Computed values

CaCdSi in P4/nmm by DFT (LDA) (remark: without LO-TO splitting) -> maximum zone-center phonon frequency (no LO-TO splitting) 278 cm-1
thortveitite (scandium disilicate) in C2/m, No. 12, (100)-plane biaxial strain: -1.5% by DFT-HSE06 -> computed energy band gap 6.4 eV
Pb6SiO8 in F-43m, No. 216 by DFT-PBEsol -> extinction coefficient at 193 nm 1.480, orientationally averaged refractive index in the long-wavelength limit 2.303, signed birefringence (nε − nω) 0.000
Cd3Ga3As3SeS2 in Cm, on the lattice of Cd3Ga3Sb3SeS2 by DFT-HSE06 -> computed Eg (direct) 0.477 eV
Sc3LuO6 in P3m1, No. 156 by DFT-r2SCAN -> volume 11 Å3/atom
AgAu5Sn2 in I4/mmm by HISS -> volume 19 Å3/atom
KLiHgF6 in P312 by AM05 (remark: doubtful: it includes the strain energy of another functional's geometry) -> formation energy -1.8 eV per atom
Mg4Bi2O in I4/mmm, No. 139 by DFT-PBEsol -> volume 20 Å3/atom
Cd2SeTe in R3m, No. 160 by PBEsol+D3(BJ) (remark: doubtful: the gap is so narrow that the bands may be crossed or inverted) -> computed Eg (direct) 0.102 eV
Cu2SnGaP4 in I-4, No. 82 by DFT-PBEsol -> volume 20 Å3/atom
RbK2TlBr4 in P2/m, No. 10, (001)-plane biaxial strain: +3.6% by DFT-r2SCAN -> static dielectric constant 8
Fr2NaGaCl5F in I4mm, +5.4% shear strain between [110] and [001] by r2SCAN+D3(BJ)-ATM -> energy relative to the unstrained structure 4.570 meV/atom, tangential stress 1.032 GPa
La3CdAl3Ge2 in P-62m, No. 189 by DFT-r2SCAN (remark: doubtful) -> phonon-induced electrical resistivity parallel to the basal plane at room temperature 131.6 μΩ-cm, phonon-limited electrical resistivity ρc at room temperature 189.6 μΩ-cm, λ 0.559, electron mean free path (EMFP) at room temperature 3.248 nm
InAlB2P4 in Pmm2, at 5 GPa by DFT-HSE06 -> cell parameter a 3.470 Å, b 6.948 Å, c-axis length 5.320 Å, density ρ 3.720 g/cm³, mean nearest-neighbor separation 2.110 Å, minimum first-shell coordination distance d_min of B 2.016 Å
VPd2Ag in Fmmm, No. 69 by DFT-PBEsol -> density ρ 10.54 g/cm³, mean nearest-neighbor separation 2.736 Å, cell parameter a 5.530 Å, b 5.534 Å, c-axis length 7.654 Å, average of the 12 shortest interatomic distances from the Ag site 2.746 Å
ZnCdTe2 in Pmn21, No. 31 by DFT-r2SCAN -> mean clamped-ion dielectric constant 7.605, orientationally averaged refractive index in the long-wavelength limit 2.758
Na2TlPS4 in I-42m, No. 121 by DFT-r2SCAN -> computed energy band gap 3.0 eV
AgCu2Sn in P4mm, No. 99 by DFT-HSE06 -> volume 17 Å3/atom
Ba2Ni3Ga in Pmm2, No. 25 by DFT-HSE06 (remark: without LO-TO splitting) -> maximum zone-center phonon frequency (no LO-TO splitting) 227 cm-1
Cs3H2F in P-3m1, No. 164 by DFT-PBEsol -> Debye temperature from elastic constants 156.1 K
K3Nb2BiO9 in P-3m1, No. 164 by LAK (remark: doubtful: it includes the strain energy of another functional's geometry) -> formation energy -2.2 eV per atom
Y3ScCu4 in P4/mmm, No. 123 by DFT-r2SCAN -> mean density of states in a window of roughly ±0.2 eV centred on EF 0.579 states/eV per atom
InAl4AsSb4 in R3m, No. 160 by DFT-r2SCAN -> cell parameter a 4.352 Å, c-axis length 53.37 Å, density ρ 4.466 g/cm³, mean nearest-neighbor separation 2.629 Å, minimum first-shell coordination distance d_min of Sb 2.655 Å, longest Sb bond length in the first coordination shell 2.818 Å
Ag2AlGaS4 in I-4, No. 82 by DFT-PBEsol -> frequency of the lowest Γ-point optical mode (negative values denote imaginary frequencies) 35.11 cm-1, mean clamped-ion dielectric constant 6.780, orientationally averaged refractive index in the long-wavelength limit 2.604, signed birefringence (nε − nω) -0.056
PtSeS in P2/m, No. 10 by rVV10 -> average distance from S to its 3 nearest neighbors 2.436 Å, average distance from Se to its 3 nearest neighbors 2.562 Å
TiHfSSe3 in P3m1, at 1.5 GPa by r2SCAN+rVV10 -> cell parameter a 3.599 Å, c-axis length 11.81 Å, density ρ 6.208 g/cm³, mean nearest-neighbor separation 2.559 Å, minimum first-shell coordination distance d_min of Se 2.557 Å, longest Se bond length in the first coordination shell 2.645 Å
Li3SbS4 in I-42m by DFT-r2SCAN -> ω_max(Γ) of the simulation cell 380.0 cm-1
HfSnO4 in Cmmm, No. 65 by DFT-PBEsol -> volume 12 Å3/atom
Ta2Si3C4Ge in I-4m2, No. 119 by MS-PBEl -> mean density of states in a window of roughly ±0.2 eV centred on EF 0.527 states/eV per atom
CaRh2GaSi in I4mm, No. 107, 5 GPa by DFT-r2SCAN -> volume 17 Å3/atom
Ga2SeS in P3m1, +1% uniaxial strain along [1-100] by rVV10 -> volume 24 Å3/atom
V3Cu2 in I4/mmm, at 4 GPa by MACE-MPA-0 (machine-learned potential) (remark: without LO-TO splitting) -> maximum zone-center phonon frequency (no LO-TO splitting) 250 cm-1